Simulation summary

phonons alone in r2SCAN, at 300 K predicts that the calcium copper phosphide CaCu₄P₂ (P4₂/mnm) has a mean free path of electrons at 300 K in r2SCAN, with any correction for spin-orbit coupling of 20.0 nm and a phonon-limited resistivity at 300 K of 16.86 μΩ cm.